First-principles data

According to AM05, ZrRu6P4 (P-6m2) has a density of states within about 0.4 eV of the Fermi level of 0.376 states/eV per atom.
According to PBEsol on HSE06 bands+SOC, Mg$_2$CdZnO$_4$ (R3m) has an electron mobility at 300 K (mean over directions) of 221.5 cm²/(V s), an electron mobility at 300 K (in the basal plane) of 217.9 cm²/(V s), an electron mobility at 300 K (along c) of 228.9 cm²/(V s), an electron mobility at 300 K (along the stress) of 228.9 cm²/(V s) and an electron mobility at 300 K (across the stress, on average) of 217.9 cm²/(V s).
According to DFT (r2SCAN), LaBiO$_2$Br$_2$ (P4mm) has a volume of 21.7 Å³/atom.
According to rVV10, POFCl$_2$ (P2$_1$/c) (at 6 gigapascals) (remark: without LO-TO splitting) has a highest zone-center phonon frequency of 1267 cm-1.
At the DFT-LDA level, In$_2$Al$_2$PSb$_3$ (P$\bar{4}$m2) shows a calculated smallest direct gap of 0.493 eV.
At the PET-MAD-S 1.6 (machine-learned potential) level, B2AsSb (R3m) shows a volume of 15.9 Å³/atom.
According to PBEsol+DMFT, Co$_2$HfSi$_2$ (I4/mmm) (strained +3.6% in shear between [100] and [001]) has a largest lasting moment of a d shell in the paramagnet of 0.121 μB, a largest instantaneous moment of a d shell of 1.347 μB and a mass enhancement of the quasiparticles of 1.234.
According to GFN1-xTB (tight binding), Ga$_3$BP$_4$ (R3m) (+1% [0001] uniaxial strain) has an energy relative to the unstrained cell of 0.940 meV/atom and a uniaxial stress, positive in tension of 1.516 GPa.